{"compound": "the aqueous cleavage of the Si-H bond of SiH(GeH3)F-H (a cluster model of SiGe) by HF2⁻", "system": "3 further explicit waters, etchant at 1 mol/L, associative path", "method": "LC-ωPBE-D3(BJ)/SMD//B3LYP-D4", "remark": "this method missed its lab check; in ωB97M-V/SMD it lies below a neighboring minimum, so is no barrier from that side", "free energy of TS1 (Si–F formation with H transfer) relative to the isolated reactants at 25 °C [kJ mol⁻¹]": 25.9}
{"compound": "cubic Y2O3", "space_group": "Ia-3", "system": "Cl on O's site", "method": "DD-RSH-CAM", "remark": "a lower state may be missing; the carriers may be the host's own; a charge may not be stable; a further charge may be stable; this method missed its lab check", "lowest stable charge state [e]": -1}
{"compound": "gaseous GeF4(py)", "system": "name: tetrafluoro(pyridine)germanium", "method": "ωB97X-D3(BJ)", "Ge–F distance (center to ligand) [Å]": 1.732, "d(Ge–N) [Å]": 2.108, "minimum F-Ge-F angle [deg]": 95, "widest F–Ge–F angle [deg]": 120, "smallest F–Ge–N bond angle [deg]": 84, "maximum F–Ge–N valence angle [deg]": 180}
{"compound": "Zr2Si", "space_group": "I4/mcm", "method": "r²SCAN + defect scattering theory", "remark": "not checked against measurements; this defect holds the excess only above a site fraction of about 7e-05 at 400 °C", "residual resistivity per at.% excess Zr in the dilute limit, with Zr_Si antisite defects [μΩ·cm]": 78.9}